Computed values

With rev-vdW-DF2, we obtain for a substitutional Br impurity at a lattice site 2.2 Å beneath the (110) surface of W a height of Br above the clean surface's top atoms of -1.85 Å, a displacement of Br from the lattice site of 0.31 Å, a distance from Br to the nearest W of 2.53 Å, a Bader charge of Br of -0.56 e and a largest displacement of a host atom of 0.12 Å.

With rev-vdW-DF2, we obtain for Br in place of one Co atom 2.1 Å below the Al/Co-terminated CoAl(110) surface (Br relaxes off the site) (remark: metastable, as a structure with a displaced host atom lies over 1 eV lower) a height of Br above the clean surface's top atoms of -1.35 Å, a displacement of Br from the lattice site of 0.89 Å, a distance from Br to the nearest Co of 2.36 Å, a distance from Br to the nearest Al of 2.55 Å, a Bader charge of Br of -0.92 e and a largest displacement of a host atom of 0.92 Å.

With rev-vdW-DF2, we obtain for a substitutional Br impurity at a lattice site 2.3 Å beneath the (111) surface of Pt a height of Br above the clean surface's top atoms of -1.99 Å, a displacement of Br from the lattice site of 0.41 Å, a distance from Br to the nearest Pt of 2.58 Å, a Bader charge of Br of 0.14 e and a largest displacement of a host atom of 0.20 Å.

With rev-vdW-DF2, we obtain for one bromine atom incorporated on the aluminum sublattice in the outermost plane of the aluminum-terminated (110) face of Al₃Ta (Br displaced from the lattice site after relaxation) a height of Br above the clean surface's top atoms of 1.36 Å, a displacement of Br from the lattice site of 2.00 Å, a distance from Br to the nearest Al of 2.39 Å, a distance from Br to the nearest Ta of 2.90 Å, a Bader charge of Br of -0.73 e and a largest displacement of a host atom of 0.23 Å.

With rev-vdW-DF2, we obtain for substitutional Br at the Si site 2.1 Å below the Ru/Si-terminated CsCl-type RuSi(110) surface a height of Br above the clean surface's top atoms of -1.94 Å, a displacement of Br from the lattice site of 0.16 Å, a distance from Br to the nearest Ru of 2.39 Å, a Bader charge of Br of -0.12 e and a largest displacement of a host atom of 0.19 Å.

With rev-vdW-DF2, we obtain for one bromine atom incorporated on the silicon sublattice in the outermost plane of the silicon-terminated (111) face of CoSi₂ (Br displaced from the lattice site after relaxation) a height of Br above the clean surface's top atoms of 0.81 Å, a displacement of Br from the lattice site of 0.81 Å, a distance from Br to the nearest Co of 2.57 Å, a Bader charge of Br of -0.35 e and a largest displacement of a host atom of 0.09 Å.

With rev-vdW-DF2, we obtain for a single Br-for-Si substitution 3.3 Å under the mixed Ni–Si termination of NiSi(010) (axes chosen so that b < a < c) a height of Br above the clean surface's top atoms of -3.22 Å, a displacement of Br from the lattice site of 0.16 Å, a distance from Br to the nearest Ni of 2.34 Å, a Bader charge of Br of -0.30 e and a largest displacement of a host atom of 0.29 Å.

Calculations on Br in place of one Ru atom 4.4 Å below the Ru(10-11) surface with rev-vdW-DF2 yield a height of Br above the clean surface's top atoms of -4.40 Å, a displacement of Br from the lattice site of 0.18 Å, a distance from Br to the nearest Ru of 2.57 Å, a Bader charge of Br of -0.20 e and a largest displacement of a host atom of 0.14 Å.

With rev-vdW-DF2, we obtain for Br in place of one Si atom 2.7 Å below the Si-terminated IrSi(011) surface (axes b < a < c) (remark: a whole plane shifted sideways, so it may depend on the slab's size) a height of Br above the clean surface's top atoms of -2.57 Å, a displacement of Br from the lattice site of 0.17 Å, a distance from Br to the nearest Ir of 2.53 Å, a distance from Br to the nearest Si of 2.93 Å, a Bader charge of Br of -0.05 e and a largest displacement of a host atom of 0.60 Å.

Calculations on Br_Al in Al₃Sc(111) (Al/Sc-terminated, site depth 2.5 Å) with rev-vdW-DF2 (remark: metastable, as the impurity lies over 1 eV lower away from the site) yield a height of Br above the clean surface's top atoms of -2.27 Å, a displacement of Br from the lattice site of 0.36 Å, a distance from Br to the nearest Sc of 2.68 Å, a distance from Br to the nearest Al of 2.88 Å, a Bader charge of Br of -0.96 e and a largest displacement of a host atom of 0.37 Å.

With rev-vdW-DF2, we obtain for Br-substituted ScSi(010) (Sc-terminated, one Sc → Br, site depth 4.8 Å) (axes c < a < b, Br relaxes off the site) (remark: run without spin, though it may be magnetic; metastable, as a structure with a displaced host atom lies lower) a height of Br above the clean surface's top atoms of -3.90 Å, a displacement of Br from the lattice site of 0.92 Å, a distance from Br to the nearest Si of 2.48 Å, a distance from Br to the nearest Sc of 2.92 Å, a Bader charge of Br of -0.75 e and a largest displacement of a host atom of 0.66 Å.

Calculations on a substitutional Br impurity at a lattice site 2.5 Å beneath the (110) surface of Cu with rev-vdW-DF2 yield a height of Br above the clean surface's top atoms of -2.51 Å, a displacement of Br from the lattice site of 0.03 Å, a distance from Br to the nearest Cu of 2.59 Å, a Bader charge of Br of -0.38 e and a largest displacement of a host atom of 0.29 Å.

Calculations on Br in place of one Ni atom 3.8 Å below the Si-terminated NiSi2(111) surface (Br relaxes off the site) with rev-vdW-DF2 yield a height of Br above the clean surface's top atoms of -2.72 Å, a displacement of Br from the lattice site of 1.25 Å, a distance from Br to the nearest Si of 2.32 Å, a Bader charge of Br of -0.75 e and a largest displacement of a host atom of 1.03 Å.

Calculations on a substitutional Br impurity at a lattice site 1.8 Å beneath the (100) surface of Ir (Br displaced from the lattice site after relaxation) with rev-vdW-DF2 (remark: the real surface reconstructs, unlike this one; metastable, as the impurity lies over 1 eV lower away from the site) yield a height of Br above the clean surface's top atoms of -0.68 Å, a displacement of Br from the lattice site of 1.14 Å, a distance from Br to the nearest Ir of 2.39 Å, a Bader charge of Br of 0.03 e and a largest displacement of a host atom of 0.35 Å.

With rev-vdW-DF2, we obtain for the Br_Co defect at a site 4.0 Å under the (0001) surface of ferromagnetically ordered Co a height of Br above the clean surface's top atoms of -3.95 Å, a displacement of Br from the lattice site of 0.02 Å, a distance from Br to the nearest Co of 2.53 Å, a Bader charge of Br of -0.41 e, a change in the slab's magnetic moment of -1.4 μB and a largest displacement of a host atom of 0.17 Å.

With rev-vdW-DF2, we obtain for Br-substituted TaSi₂(101̄2) (Si-terminated, one Si → Br, site depth 4.2 Å) a height of Br above the clean surface's top atoms of -4.14 Å, a displacement of Br from the lattice site of 0.04 Å, a distance from Br to the nearest Ta of 2.59 Å, a distance from Br to the nearest Si of 2.78 Å, a Bader charge of Br of -0.66 e and a largest displacement of a host atom of 0.26 Å.